Q: What does r2SCAN give for the (112) surface of Ba4Sr4Ca4H5F19 [P-42m]?
A: The γ_surf is 0.42 J m⁻².

Q: What does r2SCAN+rVV10 give for a neutral iodine monovacancy (VI) in Ba10Au3I17 [No. 11] (I-rich chemical potentials)?
A: The defect formation energy is 3.21 eV.